RbMoO(PO4)Cl (space group P4/nmm); r2SCAN+U; avg. on-site spring constant k of Rb 30 N/m; avg. on-site spring constant k of Mo 607 N/m; avg. on-site spring constant k of P 988 N/m; avg. on-site spring constant k of O 340 N/m; avg. on-site spring constant k of Cl 60 N/m
SrLa2Se4 (space group I-42d); r2SCAN+rVV10 and r2SCAN; C11 121 GPa; C12 30.8 GPa; C13 33.0 GPa; C33 120 GPa; C44 30.2 GPa; C66 26.5 GPa
CaIr2Si2 (space group I4/mmm); PBEsol + SOC; TCR at 300 K 0.39 % per K; electrical resistivity at 77 K 1.6 μΩ cm; resistivity of a 8 nm nanowire along the most favorable of the three axes at 300 K 27 μΩ cm; current-weighted average electron MFP ⟨ℓ⟩ at 300 K 14 nm; Drude relaxation time at 300 K 21 fs; carrier thermal conductivity at 300 K according to the Wiedemann–Franz law 59 W/m-K
CaScO(AsO4) (space group C2/c); DFT-r2SCAN; low-frequency dielectric constant 15.1
ordered Mg0.5Hg0.25Cd0.25S (space group I-42m), mobile holes (h⁺); HSE06 + SOC; peak τ-scaled power factor σS²/τ at 300 K 15 ×10¹⁰ W/(m K² s); peak τ-scaled power factor σS²/τ at 600 K 46 ×10¹⁰ W/(m K² s); peak τ-scaled power factor σS²/τ at 900 K 69 ×10¹⁰ W/(m K² s)
BaAg5 (space group P6/mmm); DFT-r2SCAN; frequency-pressure slope of the highest phonon mode 5.9 cm-1/GPa; γ_i of the highest-frequency mode 2.10; minimum of −∂ln ω_i/∂ln V over modes with ω_i ≥ 50 cm-1 0.1; bulk modulus 61 GPa
ordered FeTe0.25Se0.75 (space group Amm2), at T = 300 K; r2SCAN+rVV10; lattice thermal conductivity 4.9 W/m-K; isotopically pure κ_ph 5.0 W/m-K; lattice contribution to the thermal conductivity with 100 nm grains 3.2 W/m-K; thermal diffusivity α (lattice only) 2.8 mm²/s; isochoric heat capacity per unit volume 1.76 MJ/(m³ K); heat-capacity-weighted anharmonic linewidth-to-frequency ratio in percent 1.3
Li2NbO3 (space group C2/m); HSE06 + SOC; intrinsic S at T = 900 K (DOS scattering model) -54 μV/K